We ran SevenNet-l3i5 (machine-learned potential) on NbNiAs [Pnma] and found that its formation energy is -0.54 eV/atom.

We ran DFT (r2SCAN) on a neutral antimony-site vacancy (next to 1 Ga and 3 In) in monoclinic In3GaP2Sb2 [Pm] (32-atom cell) and found that its density of states within about 0.4 eV of the Fermi energy is 0.129 states/eV per atom.

We ran DFT-PBEsol on monoclinic Ca2RuIrO6 [C2/m] (remark: doubtful) and found that its formation energy is -1.82 eV/atom.

We ran DFT (r2SCAN) on a neutral Zn vacancy in RuCuZn2 [P4/mmm] (32-atom cell) and found that its mean radial shift ⟨Δr⟩ of the defect's first neighbours (negative if inward) is -0.043 Å and its displacement d_max of the most displaced host atom is 0.098 Å.